First-principles data

In1 Na1 Se2 [R-3m] by the study of doping limits (r²SCAN+rVV10, against HSE06's band edges) => n-type doping limit below the conduction band minimum -0.16 eV, lowest Fermi level attainable by p-type doping, referenced to the VBM 0.27 eV